{"compound": "wurtzite GaN", "space_group": "P63mc", "system": "Nb on Ga's site, in its lowest form at each charge", "method": "HSE06", "remark": "not checked against measurements", "formation enthalpy change ΔHf of the defect (q = +2, EF = E_VBM) at -1.5% hydrostatic volumetric strain [meV]": 119, "formation enthalpy change ΔHf of the defect (q = +2, EF = E_VBM) at +1.5% hydrostatic volumetric strain [meV]": -115, "change in defect formation energy at -2% biaxial strain in the (001) plane for charge state +2, with the Fermi level at the VBM [meV]": 426, "change in defect formation energy at +2% biaxial strain in the (001) plane for charge state +2, with the Fermi level at the VBM [meV]": -148, "change in defect formation energy at -1% strain under uniaxial stress along [100] for charge state +2, most favorable orientation, Fermi level at the VBM [meV]": 145, "change in defect formation energy at +1% strain under uniaxial stress along [100] for charge state +2, most favorable orientation, Fermi level at the VBM [meV]": -1}
{"compound": "hexagonal La2O3", "space_group": "No. 164", "system": "defect pair of Ge on the La site and Ge on the La site, in its lowest form at each charge", "method": "HSE06", "remark": "not checked against measurements", "formation enthalpy change ΔHf of the defect (q = -2, EF = E_VBM) at -1.5% hydrostatic volumetric strain [meV]": 118, "formation enthalpy change ΔHf of the defect (q = -2, EF = E_VBM) at +1.5% hydrostatic volumetric strain [meV]": -158, "change in defect formation energy at +2% biaxial strain in the (001) plane for charge state -2, with the Fermi level at the VBM [meV]": -415, "change in defect formation energy at -1% strain under uniaxial stress along [100] for charge state -2, most favorable orientation, Fermi level at the VBM [meV]": -124, "change in defect formation energy at +1% strain under uniaxial stress along [100] for charge state -2, most favorable orientation, Fermi level at the VBM [meV]": -115}
{"compound": "monoclinic HfO2", "space_group": "P21/c", "system": "La on Hf's site next to Sn on Hf's site, in its lowest form at each charge", "method": "HSE06", "remark": "the pair may not be bound; not checked against measurements", "formation enthalpy change ΔHf of the defect (q = -3, EF = E_VBM) at -1.5% hydrostatic volumetric strain [meV]": 656, "formation enthalpy change ΔHf of the defect (q = -3, EF = E_VBM) at +1.5% hydrostatic volumetric strain [meV]": -636, "change in defect formation energy at -2% biaxial strain in the (001) plane for charge state -3, with the Fermi level at the VBM [meV]": 887, "change in defect formation energy at +2% biaxial strain in the (001) plane for charge state -3, with the Fermi level at the VBM [meV]": -938, "formation energy change ΔE_form at the VBM for defect charge -3 (uniaxial stress ∥ [100], -1% strain) [meV]": 285, "formation energy change ΔE_form at the VBM for defect charge -3 (uniaxial stress ∥ [100], +1% strain) [meV]": -296}
{"compound": "cubic Y2O3", "space_group": "No. 206", "system": "defect pair of the Y vacancy and Ge on the Y site, in its lowest form at each charge", "method": "HSE06", "remark": "not checked against measurements", "formation enthalpy change ΔHf of the defect (q = -2, EF = E_VBM) at -1.5% hydrostatic volumetric strain [meV]": 60, "formation enthalpy change ΔHf of the defect (q = -2, EF = E_VBM) at +1.5% hydrostatic volumetric strain [meV]": -82, "formation energy shift for q = -2 at EF = EV under -2% in-plane biaxial strain on (001), energetically preferred orientation [meV]": -172, "formation energy shift for q = -2 at EF = EV under +2% in-plane biaxial strain on (001), energetically preferred orientation [meV]": -431, "change in defect formation energy at -1% strain under uniaxial stress along [110] for charge state -2, most favorable orientation, Fermi level at the VBM [meV]": -113, "change in defect formation energy at +1% strain under uniaxial stress along [110] for charge state -2, most favorable orientation, Fermi level at the VBM [meV]": -168}
{"compound": "beta-Si3N4", "space_group": "No. 176", "system": "defect pair of Al on the Si site and Al on the Si site, in its lowest form at each charge", "method": "HSE06", "remark": "the supercell may bias an open shell's anisotropy; not checked against measurements", "formation enthalpy change ΔHf of the defect (q = -1, EF = E_VBM) at -1.5% hydrostatic volumetric strain [meV]": 230, "formation enthalpy change ΔHf of the defect (q = -1, EF = E_VBM) at +1.5% hydrostatic volumetric strain [meV]": -230, "change in defect formation energy at -2% biaxial strain in the (001) plane for charge state -1, with the Fermi level at the VBM [meV]": 470, "change in defect formation energy at +2% biaxial strain in the (001) plane for charge state -1, with the Fermi level at the VBM [meV]": -533, "change in defect formation energy at -1% strain under uniaxial stress along [100] for charge state -1, most favorable orientation, Fermi level at the VBM [meV]": 53, "change in defect formation energy at +1% strain under uniaxial stress along [100] for charge state -1, most favorable orientation, Fermi level at the VBM [meV]": -103}
{"compound": "ordered Hf0.5Zr0.5O2", "space_group": "No. 7", "system": "defect pair of Ga on the Hf site and C on the O site, an ordered alloy, in its lowest form at each charge", "method": "HSE06", "remark": "not checked against measurements", "formation enthalpy change ΔHf of the defect (q = +3, EF = E_VBM) at -1.5% hydrostatic volumetric strain [meV]": 157, "formation enthalpy change ΔHf of the defect (q = +3, EF = E_VBM) at +1.5% hydrostatic volumetric strain [meV]": -173, "change in defect formation energy at -2% biaxial strain in the (001) plane for charge state +3, with the Fermi level at the VBM [meV]": 491, "change in defect formation energy at +2% biaxial strain in the (001) plane for charge state +3, with the Fermi level at the VBM [meV]": -509, "formation energy change ΔE_form at the VBM for defect charge +3 (uniaxial stress ∥ [100], -1% strain) [meV]": 197, "formation energy change ΔE_form at the VBM for defect charge +3 (uniaxial stress ∥ [100], +1% strain) [meV]": -202}
{"compound": "diamond (C)", "system": "Pd at a substitutional site, in its lowest form at each charge", "method": "HSE06", "formation enthalpy change ΔHf of the defect (q = +1, EF = E_VBM) at -1.5% hydrostatic volumetric strain [meV]": 534, "formation enthalpy change ΔHf of the defect (q = +1, EF = E_VBM) at +1.5% hydrostatic volumetric strain [meV]": -520, "formation energy shift for q = +1 at EF = EV under -2% in-plane biaxial strain on (001), energetically preferred orientation [meV]": 1324, "formation energy shift for q = +1 at EF = EV under +2% in-plane biaxial strain on (001), energetically preferred orientation [meV]": -1065, "change in defect formation energy at -1% strain under uniaxial stress along [110] for charge state +1, most favorable orientation, Fermi level at the VBM [meV]": 308, "change in defect formation energy at +1% strain under uniaxial stress along [110] for charge state +1, most favorable orientation, Fermi level at the VBM [meV]": -339}
{"compound": "alpha-quartz SiO2", "space_group": "No. 154", "system": "defect pair of interstitial Cu and Al on the Si site, in its lowest form at each charge", "method": "HSE06", "remark": "the supercell may bias an open shell's anisotropy; not checked against measurements", "formation enthalpy change ΔHf of the defect (q = +1, EF = E_VBM) at -1.5% hydrostatic volumetric strain [meV]": 42, "formation enthalpy change ΔHf of the defect (q = +1, EF = E_VBM) at +1.5% hydrostatic volumetric strain [meV]": -33, "change in defect formation energy at -2% biaxial strain in the (001) plane for charge state +1, with the Fermi level at the VBM [meV]": 162, "change in defect formation energy at +2% biaxial strain in the (001) plane for charge state +1, with the Fermi level at the VBM [meV]": -120, "change in defect formation energy at -1% strain under uniaxial stress along [100] for charge state +1, most favorable orientation, Fermi level at the VBM [meV]": 15, "change in defect formation energy at +1% strain under uniaxial stress along [100] for charge state +1, most favorable orientation, Fermi level at the VBM [meV]": -59}
{"compound": "zinc-blende ZnS", "space_group": "F-43m", "system": "Ag on Zn's site next to a vacancy of Zn, in its lowest form at each charge", "method": "HSE06", "remark": "not checked against measurements", "formation enthalpy change ΔHf of the defect (q = -1, EF = E_VBM) at -1.5% hydrostatic volumetric strain [meV]": 22, "formation enthalpy change ΔHf of the defect (q = -1, EF = E_VBM) at +1.5% hydrostatic volumetric strain [meV]": -43, "formation energy shift for q = -1 at EF = EV under +2% in-plane biaxial strain on (001), energetically preferred orientation [meV]": -225, "change in defect formation energy at -1% strain under uniaxial stress along [110] for charge state -1, most favorable orientation, Fermi level at the VBM [meV]": -112, "change in defect formation energy at +1% strain under uniaxial stress along [110] for charge state -1, most favorable orientation, Fermi level at the VBM [meV]": -68}
{"compound": "Hf1 O4 Si1", "space_group": "No. 141", "system": "defect pair of La on the Hf site and F on the O site, in its lowest form at each charge", "method": "HSE06", "remark": "not checked against measurements", "ΔE^f (q = 0, hydrostatic, ΔV/V0 = -1.5%) [meV]": 381, "ΔE^f (q = 0, hydrostatic, ΔV/V0 = +1.5%) [meV]": -372, "ΔE_form (-2% biaxial strain, (001) plane, q = 0) [meV]": 672, "ΔE_form (+2% biaxial strain, (001) plane, q = 0) [meV]": -589, "E_form(ε = -1%) − E_form(ε = 0), uniaxial σ ∥ [100], q = 0, lowest-energy orientation [meV]": 141, "E_form(ε = +1%) − E_form(ε = 0), uniaxial σ ∥ [100], q = 0, lowest-energy orientation [meV]": -160}
{"compound": "wurtzite AlN", "space_group": "P63mc", "system": "Li on Al's site next to Y on Al's site, in its lowest form at each charge", "method": "HSE06", "remark": "not checked against measurements", "formation enthalpy change ΔHf of the defect (q = -1, EF = E_VBM) at -1.5% hydrostatic volumetric strain [meV]": 282, "formation enthalpy change ΔHf of the defect (q = -1, EF = E_VBM) at +1.5% hydrostatic volumetric strain [meV]": -285, "change in defect formation energy at -2% biaxial strain in the (001) plane for charge state -1, with the Fermi level at the VBM [meV]": 1012, "change in defect formation energy at +2% biaxial strain in the (001) plane for charge state -1, with the Fermi level at the VBM [meV]": -1122, "change in defect formation energy at -1% strain under uniaxial stress along [100] for charge state -1, most favorable orientation, Fermi level at the VBM [meV]": 181, "change in defect formation energy at +1% strain under uniaxial stress along [100] for charge state -1, most favorable orientation, Fermi level at the VBM [meV]": -205}
{"compound": "zircon-type ZrSiO4", "system": "defect pair of Y on the Zr site and Y on the Zr site, in its lowest form at each charge", "method": "HSE06", "remark": "the spin is unsure; the supercell may bias an open shell's anisotropy; not checked against measurements", "ΔE^f (q = 0, hydrostatic, ΔV/V0 = -1.5%) [meV]": 378, "ΔE^f (q = 0, hydrostatic, ΔV/V0 = +1.5%) [meV]": -375, "ΔE_form (-2% biaxial strain, (001) plane, q = 0) [meV]": 725, "ΔE_form (+2% biaxial strain, (001) plane, q = 0) [meV]": -639, "E_form(ε = -1%) − E_form(ε = 0), uniaxial σ ∥ [100], q = 0, lowest-energy orientation [meV]": 118, "E_form(ε = +1%) − E_form(ε = 0), uniaxial σ ∥ [100], q = 0, lowest-energy orientation [meV]": -211}
{"compound": "zinc-blende ZnSe", "space_group": "F-43m", "system": "N on Se's site next to a vacancy of Se, in its lowest form at each charge", "method": "HSE06", "remark": "not checked against measurements", "formation enthalpy change ΔHf of the defect (q = +1, EF = E_VBM) at -1.5% hydrostatic volumetric strain [meV]": -59, "formation enthalpy change ΔHf of the defect (q = +1, EF = E_VBM) at +1.5% hydrostatic volumetric strain [meV]": 49, "formation energy shift for q = +1 at EF = EV under -2% in-plane biaxial strain on (001), energetically preferred orientation [meV]": -55, "formation energy shift for q = +1 at EF = EV under +2% in-plane biaxial strain on (001), energetically preferred orientation [meV]": 88, "change in defect formation energy at -1% strain under uniaxial stress along [110] for charge state +1, most favorable orientation, Fermi level at the VBM [meV]": 19, "change in defect formation energy at +1% strain under uniaxial stress along [110] for charge state +1, most favorable orientation, Fermi level at the VBM [meV]": 10}
{"compound": "alpha-Al2O3", "space_group": "R-3c", "system": "C on Al's site next to Y on Al's site, in its lowest form at each charge", "method": "HSE06", "remark": "not checked against measurements", "formation enthalpy change ΔHf of the defect (q = -1, EF = E_VBM) at -1.5% hydrostatic volumetric strain [meV]": 368, "formation enthalpy change ΔHf of the defect (q = -1, EF = E_VBM) at +1.5% hydrostatic volumetric strain [meV]": -372, "change in defect formation energy at -2% biaxial strain in the (001) plane for charge state -1, with the Fermi level at the VBM [meV]": 484, "change in defect formation energy at +2% biaxial strain in the (001) plane for charge state -1, with the Fermi level at the VBM [meV]": -780, "change in defect formation energy at -1% strain under uniaxial stress along [100] for charge state -1, most favorable orientation, Fermi level at the VBM [meV]": 27, "change in defect formation energy at +1% strain under uniaxial stress along [100] for charge state -1, most favorable orientation, Fermi level at the VBM [meV]": -184}
{"compound": "diamond cubic Si", "space_group": "No. 227", "system": "defect pair of S at a substitutional site and Au at a substitutional site, in its lowest form at each charge", "method": "HSE06", "remark": "the spin is unsure", "formation enthalpy change ΔHf of the defect (q = +1, EF = E_VBM) at -1.5% hydrostatic volumetric strain [meV]": 28, "formation enthalpy change ΔHf of the defect (q = +1, EF = E_VBM) at +1.5% hydrostatic volumetric strain [meV]": -33, "formation energy shift for q = +1 at EF = EV under -2% in-plane biaxial strain on (001), energetically preferred orientation [meV]": 107, "formation energy shift for q = +1 at EF = EV under +2% in-plane biaxial strain on (001), energetically preferred orientation [meV]": 84, "change in defect formation energy at -1% strain under uniaxial stress along [110] for charge state +1, most favorable orientation, Fermi level at the VBM [meV]": 52, "change in defect formation energy at +1% strain under uniaxial stress along [110] for charge state +1, most favorable orientation, Fermi level at the VBM [meV]": -6}
{"compound": "Si2N2O", "space_group": "Cmc21", "system": "C on N's site next to N on O's site, in its lowest form at each charge", "method": "HSE06", "remark": "the supercell may bias an open shell's anisotropy; not checked against measurements", "formation enthalpy change ΔHf of the defect (q = +1, EF = E_VBM) at -1.5% hydrostatic volumetric strain [meV]": -47, "formation enthalpy change ΔHf of the defect (q = +1, EF = E_VBM) at +1.5% hydrostatic volumetric strain [meV]": 34, "change in defect formation energy at -2% biaxial strain in the (001) plane for charge state +1, with the Fermi level at the VBM [meV]": -327, "change in defect formation energy at +2% biaxial strain in the (001) plane for charge state +1, with the Fermi level at the VBM [meV]": 182, "formation energy change ΔE_form at the VBM for defect charge +1 (uniaxial stress ∥ [100], -1% strain) [meV]": -136, "formation energy change ΔE_form at the VBM for defect charge +1 (uniaxial stress ∥ [100], +1% strain) [meV]": 126}